First-principles data

* Al2SeS2 [I41md]: r²SCAN+rVV10 mass density 2.72 g/cm3, formation energy ΔE_cp relative to the most competing phases 20 meV per atom, E_coh per atom 4.42 eV/atom
* PtVO₄ [Cmmm, orthorhombic]: r2SCAN mass density 8.30 g/cm3, formation energy ΔE_cp relative to the most competing phases 41 meV per atom, E_coh per atom 5.27 eV/atom
* YFeAl [Imma, orthorhombic]: r2SCAN mass density 5.09 g/cm3, formation energy ΔE_cp relative to the most competing phases 50 meV per atom, E_coh per atom 4.40 eV/atom, density of states at the Fermi level 0.55 per eV per atom
* Sr₈Y₃Cu₈BeNb₄O₃₂ [P1, triclinic]: r²SCAN+U mass density 5.73 g/cm3, formation energy ΔE_cp relative to the most competing phases 56 meV per atom
* otavite (cadmium carbonate) [R3̄c, rhombohedral]: r2SCAN mass density 4.98 g/cm3, formation energy ΔE_cp relative to the most competing phases -186 meV per atom, E_coh per atom 4.95 eV/atom; vs observed: density = 5.0265 g/cm³ (otavite, X-ray)
* La₅Ir₁₉P₁₂ [P6̄2m, hexagonal]: PBEsol mass density 14.03 g/cm3, formation energy ΔE_cp relative to the most competing phases 8 meV per atom, density of states at the Fermi level 0.40 per eV per atom
* MgInI₃ [Cmcm, orthorhombic]: r²SCAN+rVV10 mass density 4.94 g/cm3, formation energy ΔE_cp relative to the most competing phases 27 meV per atom, E_coh per atom 2.66 eV/atom
* Ca₄Ga₂N [I4₁/amd, tetragonal]: r2SCAN mass density 3.24 g/cm3, formation energy ΔE_cp relative to the most competing phases 5 meV per atom, E_coh per atom 3.38 eV/atom, density of states at the Fermi level 0.29 per eV per atom